When AsS₂ in C2, #5 is calculated with r2SCAN+rVV10 and r2SCAN, the elastic constant (C11) is 101 GPa, the elastic constant (C12) is 22.6 GPa, the elastic constant (C13) is 13.9 GPa, the elastic constant (C22) is 27.7 GPa, the elastic constant (C23) is 5.4 GPa and the elastic constant (C33) is 22.9 GPa.
When 21R-SiC is calculated with DFT (r2SCAN), the elastic constant (C11) is 523 GPa, the elastic constant (C12) is 110 GPa, the elastic constant (C13) is 52.1 GPa, the elastic constant (C33) is 576 GPa, the elastic constant (C44) is 175 GPa and the elastic constant (C14) is 7.9 GPa.
We ran r2SCAN+rVV10 and r2SCAN on BaAg₂SiSe₂S₂ in C2, #5 and found that its elastic constant (C11) is 89.2 GPa, its elastic constant (C12) is 29.7 GPa, its elastic constant (C13) is 36.7 GPa, its elastic constant (C22) is 57.2 GPa, its elastic constant (C23) is 32.6 GPa and its elastic constant (C33) is 88.6 GPa.
We ran r2SCAN and HSE06 on the gold fluoride AuF₄ in Fdd2, #43 and found that its elastic constant (C11) is 52.2 GPa, its elastic constant (C12) is 40.6 GPa, its elastic constant (C13) is 12.2 GPa, its elastic constant (C22) is 62.3 GPa, its elastic constant (C23) is 16.3 GPa and its elastic constant (C33) is 36.2 GPa.